{"formula": "W2C(010)/CsO(011)", "xc": "r2SCAN+rVV10", "d_min (film–substrate) [angstrom]": 3.33, "interfacial dipole energy [eV]": 2.61}
{"formula": "P-6m2 TaN(10-10) on I-42d CuBS2(110)", "xc": "r2SCAN+rVV10", "remark": "this method failed a lab check: work of separation", "work per unit area to separate the interface into two free surfaces [J m-2]": 0.38}